{"formula": "α-cristobalite SiO2(101) with 4.9 OCH3 per nm²", "case": "Cl atom (bonded to C of the surface) of reacted BCl3 (split into BCl2 (on O) and CH3Cl (with CH3 from the slab, with no bond to the surface)), coverage 0.61 per nm²", "xc": "r²SCAN on r²SCAN+rVV10 geometries", "remark": "other products may be lower", "initial-state Bader charge of Cl (no core hole) [e]": -0.30, "atoms-in-molecules (AIM) charge on Cl with the core vacancy present and its charge counted [e]": 0.26, "Bader electrons gained by the adsorbate upon core-hole creation (overestimates the charge transfer)": 0.43}